CsRbAgInI6 (space group No. 216); DFT-PBEsol (remark: without LO-TO splitting); highest phonon wavenumber at q = 0 (without LO–TO splitting) 143 cm⁻¹
BaSrHf2O6 (space group Fm-3m); DFT-PBE; calculated Eg (direct) 3.763 eV